First-principles data

* AlCu8 (space group I4/mmm): optPBE-vdW formation energy -0.08 eV/atom
* Ag2BaHfSSe3 (space group P1): DFT (PBEsol) formation energy -1.02 eV/atom
* BaO3Sb (space group R-3): SCAN (remark: doubtful: it includes the strain energy of another functional's geometry) formation energy -2.27 eV/atom
* KLaO6Ti2 (space group Imm2): BEEF-vdW formation energy -3.07 eV/atom
* CaZn3W4O16 (space group P2): r²SCAN+D3(BJ)-ATM (remark: doubtful: it includes the strain energy of another functional's geometry) formation energy -2.31 eV/atom
* Cd2MgTe5Zn2 (space group P1): DFT (LDA) (remark: doubtful: it includes the strain energy of another functional's geometry) formation energy -0.46 eV/atom
* CdNa2Se4Sn (space group I-4): optB88-vdW formation energy -0.73 eV/atom
* Cu3Ti (space group P4/mmm): TM (remark: doubtful) formation energy 0.14 eV/atom
* MgCdSe2 (space group P-4m2): DFT (PBEsol) formation energy -0.89 eV/atom
* S3SeSnZn2 (space group Cm): DFT (r2SCAN) formation energy -0.72 eV/atom
* Co6HfSc4Zr (space group I4/mmm): DFT (r2SCAN) formation energy -0.37 eV/atom
* arsenopyrite-type RuSbTe (space group P21/c): DFT (PBEsol) formation energy -0.34 eV/atom
* Li2OsCl6 (space group R-3): DFT (PBEsol) (remark: doubtful: it includes the strain energy of another functional's geometry) formation energy -1.09 eV/atom
* CuSScSe (space group C2/m): N12 formation energy -1.13 eV/atom
* PbSe2Sr (space group P4/mmm): RPA@r²SCAN formation energy -1.51 eV/atom
* In2OTe2 (space group I41md): DFT (PBEsol) formation energy -0.45 eV/atom
* AgAuBaMg (space group R3m): DFT (PBEsol) formation energy -0.45 eV/atom
* SnW (space group P6/mmm): WC (remark: doubtful: it includes the strain energy of another functional's geometry) formation energy 0.35 eV/atom
* MgZrF6 (magnesium fluorozirconate) (space group Fm-3m): DFT (LDA) (remark: doubtful: it includes the strain energy of another functional's geometry) formation energy -3.93 eV/atom
* HSnZr3 (space group Pm-3m): DFT (PBEsol) formation energy -0.54 eV/atom
* PtRhScZn (space group I-4m2): hybrid DFT (HSE06) formation energy -1.08 eV/atom
* Hg4PbSe2Te3 (space group C2/m): DFT (PBEsol) formation energy -0.13 eV/atom
* AgAl3CuPt (space group Pmm2): vdW-DF-cx formation energy -0.31 eV/atom
* AgCdGaSSe2 (space group P1): DFT (LDA) (remark: doubtful: it includes the strain energy of another functional's geometry) formation energy -0.46 eV/atom